First-principles data

Task: estimate the r2SCAN meta-GGA result for TiTaW6Hg (P4/nmm).
Answer: atomic volume 16.7 A^3/atom